Computed values

InGaZnO$_4$ (indium gallium zinc oxide) (P2/m), zinc-tungsten pair (Zn$_{Ga}$–W$_{In}$), Ga and Zn arranged in rows, +2 charge state, 6-fold oxygen-coordinated In site, bond lengths 2.15 to 2.21 Å by DFT-r2SCAN (remark: such values missed their lab check, which had only other elements) -> Zn 2p initial-state CLS (binding-energy scale, perfect-crystal reference) of one atom at a distance of 4.7 Å from the defect centre 0.14 eV
wurtzite ZnO, vacancy-sodium pair (V$_{O}$–Na$_{Zn}$), in the q = -1 charge state by DFT-r2SCAN (remark: such values missed their lab check, which had only other elements) -> Zn 2p core-electron binding energy shift ΔCEBE referenced to defect-free bulk (initial-state model, mean of 3 atoms at a distance of 2.3 Å from the defect centre) 0.57 eV, Zn 2p core-electron binding energy shift ΔCEBE referenced to defect-free bulk (initial-state model, mean of 2 atoms at a distance of 3.4 Å from the defect centre) -0.46 eV, Zn 2p core-electron binding energy shift ΔCEBE referenced to defect-free bulk (initial-state model, mean of 2 atoms at a distance of 4.1 Å from the defect centre) -0.48 eV